First-principles data

HSE06+D3 gives LuOI (#129) a computed direct band gap of 4.47 eV, a calculated density of 8.11 g/cc and a ΔE vs. competing phases of -123 meV atom⁻¹.
HSE06 hybrid DFT gives BiCa₃Br₃ (#221) a computed direct band gap of 2.40 eV.
HSE06 hybrid DFT gives Ag3NbS4 (P-43m) a computed direct band gap of 2.89 eV.
HSE06 hybrid DFT predicts that PdGaCl5 (Pnna) has a computed direct band gap of 2.85 eV.